Compound  System  Functional  Remark  Result
clean Si(100)-p(2×2) surface with asymmetric dimers  Cl atom (in Cl4Ta; bonded to Ta; one of 3 alike) of reacted TaCl5 (split into Cl4Ta (on Si) and Cl (on Si)), coverage = 0.85/nm2  HSE06 ΔSCF on r2SCAN+rVV10 geometries  not checked against measurements; other products may be lower; less sure, as electrons probably drifted into a level that the hole pulls down  core-level Cl 2p3/2 binding-energy shift relative to Cl bonded to Ta in gaseous TaCl5, a mean over 5 such atoms -1.79 eV
clean In2O3(111) (bixbyite, space group Ia-3)  Cl atom (in Cl4Ta; bonded to Ta, and to In of the surface; Cl-Ta 2.85 Å, Cl-surface In 2.52 Å) of reacted TaCl5 (split into Cl4Ta (on In and O) and Cl (on In)), coverage = 0.56/nm2  HSE06 ΔSCF on r2SCAN+rVV10 geometries  not checked against measurements; other products may be lower  core-level Cl 2p3/2 binding-energy shift relative to Cl bonded to Ta in gaseous TaCl5, a mean over 5 such atoms -2.56 eV
bare β-Si3N4(10-10)  Cl atom (bonded to Si, and to Si of the surface) of intact adsorbed SiMe3Cl, coverage 0.76 per nm²  HSE06 ΔSCF on r2SCAN+rVV10 geometries  not checked against measurements; at best metastable, as a reacted form is lower  Cl 2p3/2 binding energy minus that of Cl bonded to Si in gaseous SiMe3Cl 1.65 eV
clean (-111) face of HfO2 in the monoclinic phase  Cl atom (in Cl3Zr; bonded to Zr) of the adsorbed product of the step ZrCl4 → ZrCl3* + Cl*, coverage = 0.76/nm2  HSE06 ΔSCF on r2SCAN+rVV10 geometries  not checked against measurements; the product may have lower forms  Cl 2p3/2 XPS chemical shift referenced to the Cl atom bonded to Zr in the free ZrCl4 molecule -2.06 eV
Mo(110), with half a layer of O in threefold hollows (2×1)  Cl atom (bonded to W; Cl-W 2.27 Å; one of 2 alike) of intact adsorbed WCl5, coverage 0.89 per nm²  RPBE ΔSCF on r2SCAN+rVV10 geometries  not checked against measurements; partly dissociated, with a bond stretched by over 18%; at best metastable, as a reacted form is lower; may include a change of magnetic state  ΔBE(Cl 2p3/2) vs. Cl bonded to H in HCl(g) (adsorbate-free surface work function Φ added) -4.38 eV
Ir(111) surface with a 1/4 ML (2×2) oxygen overlayer in fcc hollow sites  Cl atom (in Cl4Nb; bonded to Nb, and to Ir of the surface; Cl-Nb 2.82 Å, Cl-surface Ir 2.41 Å) of reacted NbCl5 (split into Cl4Nb (on Ir and O) and Cl (on Ir)), coverage = 0.98/nm2  RPBE ΔSCF on r2SCAN+rVV10 geometries  not checked against measurements; other products may be lower  ΔE_B(Cl 2p3/2) + Φ(adsorbate-free surface), relative to the average over 5 Cl bonded to Nb in gaseous NbCl5 -2.71 eV
fluorinated wurtzite ZnO(10-10), with 11.9 F per nm²  Cl atom (in AlCl2; bonded to Al; Cl-Al 2.16 Å) of reacted AlCl3 (split into AlCl2 (on F and O) and Cl (on Zn)), coverage 0.75 per nm²  PBEsol ΔSCF on r2SCAN+rVV10 geometries  not checked against measurements; the surface is metastable, as it has a lower form; other products may be lower  Cl 2p3/2 XPS chemical shift referenced to the Cl atom bonded to Al in the free AlCl3 molecule -1.04 eV
clean Al(111)  Cl atom (bonded to Al of the surface; one of 2 alike) of the adsorbed product of the step SiH2Cl* → SiH2* + Cl* (earlier: SiH2Cl2 dissociates at its bond to Cl), coverage = 0.91/nm2  r2SCAN ΔSCF on r2SCAN+rVV10 geometries  not checked against measurements; the product may have lower forms  ΔBE(Cl 2p3/2) vs. Cl bonded to Si in SiH2Cl2(g) (adsorbate-free surface work function Φ added) -4.31 eV; Cl 2p3/2 BE shift, initial-state part (adsorbate-free surface WF added, reference: Cl bonded to Si in gas-phase SiH2Cl2) -1.46 eV; Cl 2p3/2 BE shift due to final-state effects, referenced to Cl bound to Si in SiH2Cl2 vapor (WF of the adsorbate-free surface added to the BE) -2.85 eV
amorphous SiO2 surface with OH at an areal density of 4.1 nm⁻²  Cl atom (in a molecule with no bond to the surface; bonded to W; one of 6 alike) of intact adsorbed WCl6, coverage = 0.69/nm2  PBEsol ΔSCF on r2SCAN+rVV10 geometries  not checked against measurements; one small patch, and a learned potential made the glass; the surface is metastable, as it has a lower form; less sure, as electrons probably drifted into a level that the hole pulls down  Cl 2p3/2 XPS chemical shift referenced to the Cl atom bonded to W in the free WCl6 molecule -0.47 eV
CoSi2(111) without adsorbates, its outer trilayer consisting of one Co plane between two Si planes  Cl atom (bonded to Mo, and to Si and Co of the surface) of intact adsorbed MoOCl4, coverage = 0.91/nm2  r2SCAN ΔSCF on r2SCAN+rVV10 geometries  not checked against measurements; partly dissociated, with a bond stretched by over 18%; at best metastable, as a reacted form is lower  ΔBE(Cl 2p3/2) vs. Cl bonded to Mo in MoOCl4(g) (adsorbate-free surface work function Φ added) -1.94 eV; Cl 2p3/2 BE shift, initial-state part (adsorbate-free surface WF added, reference: Cl bonded to Mo in gas-phase MoOCl4) 0.56 eV; Cl 2p3/2 BE shift due to final-state effects, referenced to Cl bound to Mo in MoOCl4 vapor (WF of the adsorbate-free surface added to the BE) -2.50 eV
bare In0.5Ga0.5As(110)  Cl atom (bonded to Cl) of intact adsorbed Cl2, coverage 0.69 per nm²  HSE06 ΔSCF on r2SCAN+rVV10 geometries  not checked against measurements; the alloy is an ordered stand-in; at best metastable, as a reacted form is lower; less sure, as electrons probably drifted into a level that the hole pulls down  Cl 2p3/2 binding energy shift relative to Cl bonded to Cl in gas-phase Cl2 -6.63 eV
(OH + H)/Si0.5Ge0.5(100) (Si–OH and Ge–H on each dimer, alternate sides of the row)  Cl atom (in Cl5Si2; bonded to Si; one of 5 alike) of the adsorbed product of the step O-H* + Si2Cl6 → O-Si(SiCl3)Cl2* + HCl (SiCl3 = trichlorosilyl), coverage = 0.82/nm2  HSE06 ΔSCF on r2SCAN+rVV10 geometries  not checked against measurements; one random arrangement of the alloy; the product may have lower forms  Cl 2p3/2 XPS chemical shift referenced to the Cl atom bonded to Si in the free Si2Cl6 molecule -1.57 eV
Ru(0001) surface with a 1/4 ML p(2×2) oxygen adlayer in hcp hollow sites  Cl atom (in Cl3Si; bonded to Si; Cl-Si 2.02 Å) of the adsorbed product of the step Si2Cl6 → SiCl3* + SiCl3* (SiCl3 = trichlorosilyl), coverage = 0.99/nm2  RPBE ΔSCF on r2SCAN+rVV10 geometries  not checked against measurements; the product may have lower forms  ΔBE(Cl 2p3/2) vs. Cl bonded to Si in Si2Cl6(g) (adsorbate-free surface work function Φ added) -1.17 eV
clean NiSi(010) (Pnma setting, b the shortest axis)  Cl atom (bonded to Si of the surface; one of 2 alike) of intact adsorbed InCl3, coverage = 0.89/nm2  r2SCAN ΔSCF on r2SCAN+rVV10 geometries  not checked against measurements; the thin slab distorts; the surface is metastable, as it has a lower form; partly dissociated, with a bond stretched by over 18%; at best metastable, as a reacted form is lower  ΔBE(Cl 2p3/2) vs. Cl bonded to In in InCl3(g) (adsorbate-free surface work function Φ added) -2.29 eV; Cl 2p3/2 BE shift, initial-state part (adsorbate-free surface WF added, reference: Cl bonded to In in gas-phase InCl3) 0.22 eV; Cl 2p3/2 BE shift due to final-state effects, referenced to Cl bound to In in InCl3 vapor (WF of the adsorbate-free surface added to the BE) -2.51 eV
hydroxylated α-Al2O3(0001), with 15.3 bridging OH per nm²  Cl atom (bonded to Ta; accepting 2 H bonds from O; one of 5 alike) of intact adsorbed TaCl5, coverage 0.73 per nm²  r2SCAN ΔSCF on r2SCAN+rVV10 geometries  not checked against measurements; a bond of the surface opens  core-level Cl 2p3/2 binding-energy shift relative to Cl bonded to Ta in gaseous TaCl5, a mean over 5 such atoms -2.72 eV; Cl 2p3/2 initial-state CLS relative to the Cl bonded to Ta in the free TaCl5 molecule, mean of 5 such atoms -1.89 eV; ΔE_FS(Cl 2p3/2) relative to the mean over 5 Cl atoms bonded to Ta in gaseous TaCl5 -0.83 eV
hydroxylated hexagonal La2O3(0001), with 10.0 OH per nm²  Cl atom (bonded to Mo, and to La of the surface; accepting 2 H bonds from O) of intact adsorbed MoO2Cl2, coverage 0.83 per nm²  r2SCAN ΔSCF on r2SCAN+rVV10 geometries  not checked against measurements; one of several forms of this termination; the surface is metastable, as it has a lower form; partly dissociated, with a bond stretched by over 18%; a bond of the surface opens; a little less sure, as it converged slowly  Cl 2p3/2 XPS chemical shift referenced to the Cl atom bonded to Mo in the free MoO2Cl2 molecule -4.67 eV; Cl 2p3/2 core-level shift minus its initial-state part, relative to Cl bonded to Mo in gas-phase MoO2Cl2 -1.13 eV